{"compound": "wurtzite AlN", "system": "pair made of Hf incorporated on the Al sublattice and the N vacancy, charge 0, spin 1, about Cs symmetry, nucleus: Al with 4 N at 1.89 to 1.93 Å, 4.82 Å from the atom with the most spin", "method": "PBEsol on HSE06 geometries", "²⁷Al quadrupolar coupling constant [MHz]": 3.97, "net spin within the atom's Voronoi cell [electrons]": 0.008}
{"compound": "α-Al2O3", "system": "pair made of Ge incorporated on the Al sublattice and Ge incorporated on the Al sublattice, charge -1, spin 1/2, about C1 symmetry, nucleus: Al with 6 O at 1.82 to 1.99 Å, 2.85 Å from the atom with the most spin", "method": "r²SCAN on HSE06 geometries", "remark": "this charge is never the stable one", "²⁷Al quadrupolar coupling constant [MHz]": 3.10, "net spin within the atom's Voronoi cell [electrons]": -0.002}
{"compound": "rutile GeO2", "system": "pair made of Al incorporated on the Ge sublattice and Al incorporated on the Ge sublattice, charge 0, spin 1, about Cs symmetry, nucleus: Al with 6 O at 1.82 to 1.98 Å, part of the defect, 1.98 Å from the atom with the most spin", "method": "DD-PBE0 on HSE06 geometries", "²⁷Al quadrupolar coupling constant [MHz]": 4.46, "net spin within the atom's Voronoi cell [electrons]": -0.012}
{"compound": "ZrSiO4", "space_group": "I41/amd", "system": "pair made of Al incorporated on the Si sublattice and interstitial H, charge +1, spin 1/2, about C1 symmetry, nucleus: Al with 4 O at 1.68 to 1.81 Å, part of the defect, 1.81 Å from the atom with the most spin", "method": "hybrid DFT (HSE06)", "²⁷Al quadrupolar coupling constant [MHz]": -18.9, "asymmetry parameter η": 0.60, "net spin within the atom's Voronoi cell [electrons]": -0.003, "site-projected net spin of s character (PAW sphere) [electrons]": -0.002, "site-projected net spin of p character (PAW sphere) [electrons]": -0.005, "Nd↑ − Nd↓ in the atom's PAW sphere [electrons]": 0.001}